First-principles data

r2SCAN gives La3Zn2Ge (P-3m1) a 5d-projected local density of states at the Fermi level per eV per lanthanum atom of 1.27, a 4f-projected local density of states at the Fermi level per eV per lanthanum atom of 0.14, a 3d-projected local density of states at the Fermi level per eV per zinc atom of 0.012, a 4s-projected local density of states at the Fermi level per eV per germanium atom of 0.027 and a 4p-projected local density of states at the Fermi level per eV per germanium atom of 0.43.